At the r²SCAN+rVV10 level, C11H9N3O2 [P21] shows a mean Bader basin volume (C) of 9.4 Å³, a mean Bader basin volume (H) of 5.3 Å³, a mean Bader basin volume (O) of 17.1 Å³ and a mean Bader basin volume (N) of 14.6 Å³. At the r²SCAN+rVV10 level, RuCdRbBr6 [C2] shows a mean Bader basin volume (Rb) of 28.8 Å³, a mean Bader basin volume (Cd) of 17.5 Å³, a mean Bader basin volume (Ru) of 14.8 Å³ and a mean Bader basin volume (Br) of 36.6 Å³. According to r2SCAN meta-GGA, Ra2LaC3O9F [P21/m] has a mean Bader basin volume (Ra) of 27.0 Å³, a mean Bader basin volume (La) of 17.8 Å³, a mean Bader basin volume (C) of 3.3 Å³, a mean Bader basin volume (O) of 14.7 Å³ and a mean Bader basin volume (F) of 15.1 Å³. At the r2SCAN meta-GGA level, Rh7Ni [Fm-3m] shows a mean Bader basin volume (Ni) of 10.4 Å³ and a mean Bader basin volume (Rh) of 13.9 Å³.